First-principles data

compound & symmetry & case & method & result \\
\hline
tetragonal Hg$_{2}$SeS & P$\bar{4}$m2, #115 & 1/1 superlattice & CHGNet 0.3.0 (machine-learned potential) & Hill shear modulus 5.40 GPa; Young's modulus (Voigt–Reuss–Hill average) 15.58 GPa; Voigt-Reuss-Hill Poisson ratio ν$_{VRH}$ 0.442; polycrystalline longitudinal sound velocity 2.637 km/s; S-wave velocity of the polycrystalline material 0.854 km/s; Debye temperature derived from elastic moduli 94.52 K \\
monoclinic AuLiP$_{2}$ & Cc, #9 & - & MACE-MPA-0 (machine-learned potential) & Hill shear modulus 15.39 GPa; Young's modulus (Voigt–Reuss–Hill average) 41.93 GPa; Voigt-Reuss-Hill Poisson ratio ν$_{VRH}$ 0.362; polycrystalline longitudinal sound velocity 3.425 km/s; S-wave velocity of the polycrystalline material 1.594 km/s; Debye temperature derived from elastic moduli 203.1 K \\
Nb2CoIrSi2 & P-4m2 & 2 + 2 superlattice & HSE06 hybrid DFT & Hill shear modulus 107.5 GPa; Young's modulus (Voigt–Reuss–Hill average) 277.7 GPa; Voigt-Reuss-Hill Poisson ratio ν$_{VRH}$ 0.291; polycrystalline longitudinal sound velocity 6.484 km/s; S-wave velocity of the polycrystalline material 3.520 km/s; Debye temperature derived from elastic moduli 466.7 K \\
orthorhombic VTaTiZrN$_{2}$ & Pma2, #28 & 2/2 superlattice & PET-OMat-S (machine-learned potential) & Hill shear modulus 99.84 GPa; Young's modulus (Voigt–Reuss–Hill average) 257.4 GPa; Voigt-Reuss-Hill Poisson ratio ν$_{VRH}$ 0.289; polycrystalline longitudinal sound velocity 6.279 km/s; S-wave velocity of the polycrystalline material 3.421 km/s; Debye temperature derived from elastic moduli 483.8 K \\
hexagonal BaKSb & P6$_{3}$/mmc, #194 & - & PET-OMAD-S+D3(BJ) (machine-learned potential) & Hill shear modulus 16.26 GPa; Young's modulus (Voigt–Reuss–Hill average) 40.76 GPa; elastic tensor component C$_{11}$ 50.24 GPa; elastic tensor component C$_{12}$ 28.47 GPa; elastic tensor component C$_{13}$ 7.94 GPa; elastic tensor component C$_{33}$ 59.20 GPa \\
Ga4Se4TeS & Pmm2 & 2 + 2 superlattice & SevenNet-0 (machine-learned potential) & Hill shear modulus 11.90 GPa; Young's modulus (Voigt–Reuss–Hill average) 29.88 GPa; Voigt-Reuss-Hill Poisson ratio ν$_{VRH}$ 0.255; polycrystalline longitudinal sound velocity 2.920 km/s; S-wave velocity of the polycrystalline material 1.674 km/s; Debye temperature derived from elastic moduli 179.2 K \\
rhombohedral Sc$_{2}$TeSe & R3m, #160 & - & PET-OMat-S (machine-learned potential) & Hill shear modulus 39.37 GPa; Young's modulus (Voigt–Reuss–Hill average) 99.81 GPa; elastic tensor component C$_{11}$ 111.0 GPa; elastic tensor component C$_{12}$ 35.16 GPa; elastic tensor component C$_{13}$ 58.50 GPa; elastic tensor component C$_{33}$ 127.2 GPa \\
PtAuAg2 & R3m & - & EAM (force field) & Hill shear modulus 35.26 GPa; Young's modulus (Voigt–Reuss–Hill average) 97.16 GPa; elastic tensor component C$_{11}$ 208.2 GPa; elastic tensor component C$_{12}$ 119.5 GPa; elastic tensor component C$_{13}$ 94.49 GPa; elastic tensor component C$_{33}$ 172.2 GPa \\
LaYCd6 & P4/nmm & 2 + 2 superlattice & GGA-PBEsol & Hill shear modulus 25.17 GPa; Young's modulus (Voigt–Reuss–Hill average) 66.90 GPa; Voigt-Reuss-Hill Poisson ratio ν$_{VRH}$ 0.329; polycrystalline longitudinal sound velocity 3.479 km/s; S-wave velocity of the polycrystalline material 1.756 km/s; Debye temperature derived from elastic moduli 206.3 K \\
orthorhombic SrBaOTe & Pma2, #28 & 2/2 superlattice & MACE-MPA-0+D3(BJ) (machine-learned potential) & Hill shear modulus 13.14 GPa; Young's modulus (Voigt–Reuss–Hill average) 35.26 GPa; Voigt-Reuss-Hill Poisson ratio ν$_{VRH}$ 0.342; polycrystalline longitudinal sound velocity 3.240 km/s; S-wave velocity of the polycrystalline material 1.588 km/s; Debye temperature derived from elastic moduli 172.1 K \\
Zr8TeSe2S & P2/m & 2 + 2 superlattice & SevenNet-0 (machine-learned potential) & Hill shear modulus 29.83 GPa; Young's modulus (Voigt–Reuss–Hill average) 81.96 GPa; Voigt-Reuss-Hill Poisson ratio ν$_{VRH}$ 0.374; polycrystalline longitudinal sound velocity 4.761 km/s; S-wave velocity of the polycrystalline material 2.136 km/s; Debye temperature derived from elastic moduli 255.3 K \\
AlAg & P-6m2 & 1 + 1 superlattice & PET-MAD-S 1.6 (machine-learned potential) & Hill shear modulus 29.31 GPa; Young's modulus (Voigt–Reuss–Hill average) 79.48 GPa; Voigt-Reuss-Hill Poisson ratio ν$_{VRH}$ 0.356; polycrystalline longitudinal sound velocity 4.398 km/s; S-wave velocity of the polycrystalline material 2.082 km/s; Debye temperature derived from elastic moduli 273.6 K \\
orthorhombic WVLa$_{2}$N$_{4}$ & Pmma, #51 & 2/2 superlattice & PET-OMat-S (machine-learned potential) & Hill shear modulus 118.7 GPa; Young's modulus (Voigt–Reuss–Hill average) 288.1 GPa; Voigt-Reuss-Hill Poisson ratio ν$_{VRH}$ 0.214; polycrystalline longitudinal sound velocity 6.242 km/s; S-wave velocity of the polycrystalline material 3.767 km/s; Debye temperature derived from elastic moduli 513.1 K \\
tetragonal InAlPt & P4/mmm, #123 & 2/2 superlattice & SevenNet-l3i5 (machine-learned potential) & Hill shear modulus 15.70 GPa; Young's modulus (Voigt–Reuss–Hill average) 44.92 GPa; Voigt-Reuss-Hill Poisson ratio ν$_{VRH}$ 0.430; polycrystalline longitudinal sound velocity 3.700 km/s; S-wave velocity of the polycrystalline material 1.295 km/s; Debye temperature derived from elastic moduli 161.7 K \\
orthorhombic GaAgSeS & Pmm2, #25 & 1/1 superlattice & GGA-PBEsol & Hill shear modulus 20.07 GPa; Young's modulus (Voigt–Reuss–Hill average) 54.64 GPa; ω$_{max}$(Γ) of the simulation cell 321.8 cm⁻¹; Voigt-Reuss-Hill Poisson ratio ν$_{VRH}$ 0.362; polycrystalline longitudinal sound velocity 4.173 km/s; S-wave velocity of the polycrystalline material 1.943 km/s \\
PdPtAuZn & P4/mmm & 1 + 1 superlattice & PET-MAD-S 1.6 (machine-learned potential) & Hill shear modulus 58.80 GPa; Young's modulus (Voigt–Reuss–Hill average) 156.8 GPa; elastic tensor component C$_{11}$ 216.6 GPa; elastic tensor component C$_{12}$ 107.4 GPa; elastic tensor component C$_{13}$ 140.5 GPa; elastic tensor component C$_{33}$ 206.8 GPa \\